First-principles data

orthorhombic plutonium monosilicide (space group Pnma, orthorhombic), (001) face, thickness t = 5.6 Å by DFT (r2SCAN) => workfunction 3.5 eV
CoCuSn$_{4}$, film with its surfaces parallel to the (11-20) planes, approximately 9 Å thick, {110} in cubic notation, with indium replacing the outermost tin by DFT-PBEsol => workfunction 4.3 eV
AgInBi (space group F-43m), (110) surface, 7.2 Å film by r2SCAN+SOC => workfunction 4.3 eV
trigonal Co$_{3}$Ir$_{2}$Rh (space group P3m1, trigonal), (11-20) face, thickness t = 3.9 Å by DFT-PBEsol => workfunction 4.7 eV
BaGa$_{2}$Si$_{2}$Sr$_{2}$, film with its surfaces parallel to the (010) planes, thickness ≈ 12 Å, indices referred to the ordered cell by HISS => workfunction 3.4 eV
Hf4VN4 (space group I4/m), (100) surface, 3.4 Å film by DFT-PBEsol => workfunction 2.9 eV
Mg4Au2In (space group R-3m), (10-11) surface, 7.9 Å film by hybrid DFT (HSE06) => workfunction 3.4 eV
Al$_{3}$Ga$_{2}$Zr, film with its surfaces parallel to the (001) planes, thickness ≈ 12 Å, indices referred to the ordered cell by hybrid DFT (HSE06) => workfunction 4.1 eV
tetragonal CaGe$_{2}$PdPt (space group P4/nmm, tetragonal), (100) face, thickness t = 6.5 Å by DFT-PBEsol => workfunction 4.1 eV
Au9Sn (space group C2/m), (010) surface, 4.2 Å film by hybrid DFT (HSE06) => workfunction 4.9 eV
tetragonal BCCuY (space group P4/nmm, tetragonal), (100) face, thickness t = 7.1 Å by DFT (LDA) => workfunction 3.8 eV
tetragonal CuHf$_{3}$ (space group P4/mmm, tetragonal), (110) face, thickness t = 8.8 Å by rev-vdW-DF2 => workfunction 4.2 eV
orthorhombic NbNiTi (space group Ima2, orthorhombic), (010) face, thickness t = 6.1 Å by r2SCAN+rVV10 => workfunction 3.6 eV
hexagonal BaInPd (space group P-62m, hexagonal), (10-10) face, thickness t = 20.1 Å by DFT (r2SCAN) => workfunction 2.0 eV
hexagonal MgRh$_{2}$ (space group P6$_{3}$/mmc, hexagonal), (10-10) face, thickness t = 4.4 Å by r2SCAN+rVV10 => workfunction 4.2 eV
rhombohedral CsPrS$_{2}$ (space group R-3m, rhombohedral), (11-20) face, thickness t = 8.4 Å by PBEsol+SOC => workfunction 2.8 eV